Simulation summary

cubic Y₂O₃ (Ia3̄), Ti hopping between interstitial positions, path: the lowest for long-range travel, charge +2
functional: PBEsol
remark: not checked against measurements
migration energy: 2.07 eV
pressure derivative of the migration barrier, dE_m/dP: 4.0 Å3

ordered Hf₀.₅Zr₀.₅O₂ (Pc), W–Y complex (W_{Hf}–Y_{Hf}), polar orthorhombic phase, Hf and Zr in alternate (001) planes, charge -1, spin 1, about C1 symmetry, nucleus: Hf with 7 O at 2.05 to 2.25 Å, 3.53 Å from the atom with the most spin
functional: PBEsol on HSE06 geometries
remark: hardly checked against measurements for such a metal; the isotropic part lacks core polarization
¹⁷⁷Hf Fermi contact hyperfine interaction: 4.35 MHz
¹⁷⁷Hf dipolar HFC A_dip (A∥ = A_iso + 2A_dip): 0.32 MHz